- bare (110) face of tungsten, reaction SiH3(NiPr2) → SiH3* + NiPr2* (SiH3(NiPr2) = (diisopropylamino)silane), 1.13 nm² supercell: r2SCAN+rVV10 d_TS(Si–N) of the bond cleaved in the reaction 2.54 Å, minimum possible magnitude of the transition state's imaginary frequency 134 1/cm